Simulation summary

Formula  Case  Theory  Remark  Result
hexagonal La2O3(0001) hydroxylated to 10.0 OH/nm²  reaction O-AlEt2* + H2O → O-AlEt(OH)* + C2H6 (co-reactant's ligand exchange; following O-H* + AlEt3 → O-AlEt2* + C2H6; the grafted Al is bonded to one O and one OH of the surface), slab model with a 1.20 nm² lateral cell  rev-vdW-DF2//r²SCAN+rVV10  r2SCAN+rVV10 missed its lab check on barriers; a higher saddle may lie on the way; the barrier may be largely the molecule's release from another site; the saddle covers only a later part of the step  activation barrier (from the adsorbed state) 1.15 eV; transition-state energy (relative to the separated reactants) 0.46 eV
amorphous In-Ga mixed oxide with a molar In-to-Ga ratio of 1:2  Ga atom (neighbours O at 1.82, 1.84, 1.85 and 1.86 Å; nearest metal Ga at 2.97 Å; 6.5 Å from the defect) at an O vacancy holding one H (charge 0; as H on metal; the missing O was bonded to 2 In and 2 Ga; nearest metals Ga at 1.7 Å, Ga at 2.3 Å, In at 2.4 Å, In at 2.6 Å and Ga at 3.6 Å)  DFT-r2SCAN  a learned potential made the glass; it may ionize in a larger cell; this form is never the stable one in HSE06  net s spin on the atom (in its PAW sphere) 0.009 electrons; net p spin on the atom (in its PAW sphere) 0.006 electrons; net d spin on the atom (in its PAW sphere) 0.002 electrons